{"formula": "ordered Hg0.25Zn0.75Te", "sg": "I-42m", "xc": "DFT-PBEsol", "remark": "doubtful", "average electronic part of the relative permittivity": 11.14, "static refractive index n(0) averaged over directions": 3.338}
{"formula": "87R-silicon carbide", "lab value": "SiC (phase not stated): formation enthalpy = -65.3 kJ/mol (298 K)", "xc": "DFT (LDA)", "remark": "doubtful: it includes the strain energy of another functional's geometry", "ΔEf [eV/atom]": -0.27}
{"formula": "Mn8VW3", "sg": "P3m1", "xc": "WC", "remark": "doubtful: it includes the strain energy of another functional's geometry", "ΔEf [eV/atom]": -0.14}
{"formula": "S5SeV3", "sg": "P3m1", "xc": "r²SCAN+D3(BJ)", "net spin moment [μB/atom]": 0.32}